DFT results

Formula  Space group  Case  Method  Result
MoPt2-type VPt2  Immm  +2.4% biaxial strain in the (100) plane  MEAM (force field)  energy relative to the unstrained cell 19.89 meV/atom; mean in-plane stress, positive in tension 8.420 GPa
ordered Si0.5Sn0.5  P6_3mc  (0001) in-plane biaxial strain of -0.5%  TPSS  energy relative to the unstrained cell 0.612 meV/atom; mean in-plane stress, positive in tension -0.712 GPa
Cd5Hg3S7Se  R3m  uniaxial [0001] strain of +3%  Stillinger-Weber (force field)  energy relative to the unstrained cell 6.677 meV/atom; uniaxial stress, positive in tension 2.838 GPa
MoN2Zr  R-3m  (0001) in-plane biaxial strain of -0.75%  PET-MAD-S 1.6 (machine-learned potential)  energy relative to the unstrained cell 1.269 meV/atom; mean in-plane stress, positive in tension -2.377 GPa
HfZrC2  R-3m  +3% biaxial strain in the (0001) plane  PET-MAD-S 1.6 (machine-learned potential)  energy relative to the unstrained cell 32.07 meV/atom; mean in-plane stress, positive in tension 13.03 GPa
FeMnNi9Pt  P3m1  (0001) in-plane biaxial strain of -2.4%  MACE-MPA-0 (machine-learned potential)  energy relative to the unstrained cell 19.89 meV/atom; mean in-plane stress, positive in tension -12.14 GPa
Al4CoCu2Ir  Cmm2  uniaxial [010] strain of +2.25%  MACE-MPA-0 (machine-learned potential)  energy relative to the unstrained cell 5.192 meV/atom; uniaxial stress, positive in tension 5.735 GPa
GeSSe  -  two-dimensional crystal, both in-plane lattice constants changed by +1.5%  MACE-MPA-0 (machine-learned potential)  energy relative to the unstrained cell 4.530 meV/atom; mean in-plane stress, positive in tension 1.298 N/m
Cd2CsF6Rb  Fm-3m  uniaxial [111] strain of -1%  DFT-PBE  energy relative to the unstrained cell 0.377 meV/atom; uniaxial stress, positive in tension -0.513 GPa
CdIn5Li6  P3m1  (0001) in-plane biaxial strain of -0.8%  MACE-MPA-0 (machine-learned potential)  energy relative to the unstrained cell 0.704 meV/atom; mean in-plane stress, positive in tension -0.725 GPa
cubic perovskite AlLaO3  -  (111) in-plane biaxial strain of +1.2%  MACE-MPA-0 (machine-learned potential)  energy relative to the unstrained cell 4.289 meV/atom; mean in-plane stress, positive in tension 5.064 GPa
TiCoSi  Pnma  -1.5% uniaxial strain along [010]  DFT (LDA)  energy relative to the unstrained cell 1.594 meV/atom; uniaxial stress, positive in tension -3.088 GPa
CHfN2Nb2  Imm2  uniaxial [010] strain of -1.2%  PET-MAD-S 1.6 (machine-learned potential)  energy relative to the unstrained cell 3.017 meV/atom; uniaxial stress, positive in tension -7.130 GPa
Fe6GaSn  P4/mmm  under +2.25% shear between [100] and [001]  SevenNet-0 (machine-learned potential)  energy relative to the unstrained cell 1.731 meV/atom; shear stress 1.884 GPa
ordered Ge0.25Si0.75  R3m  uniaxial [0001] strain of -2.4%  DFT-PBEsol  energy relative to the unstrained cell 6.478 meV/atom; uniaxial stress, positive in tension -4.134 GPa
Cs2AgBiBr6  P4/mmm  +1.5% uniaxial strain along [100]  PET-OMAD-S (machine-learned potential)  energy relative to the unstrained cell 1.102 meV/atom; uniaxial stress, positive in tension 0.629 GPa